dysprosium iron phosphide Dy<sub>2</sub>Fe<sub>12</sub>P<sub>7</sub> (Pm) | r²SCAN | ρλ along the worst axis: 47.7 ×10⁻¹⁶ Ω m² | transport spin polarization: 17 %
Ta<sub>2</sub>MnRu intermetallic (P4/mmm) | r²SCAN | Ta 5d orbital occupancy per atom: 3.9 | band center ε_5d − E<sub>F</sub> of occupied Ta states: -3.59 eV | Mn 3d orbital occupancy per atom: 6.0 | band center ε_3d − E<sub>F</sub> of occupied Mn states: -2.35 eV | Ru 4d orbital occupancy per atom: 7.3 | band center ε_4d − E<sub>F</sub> of occupied Ru states: -4.07 eV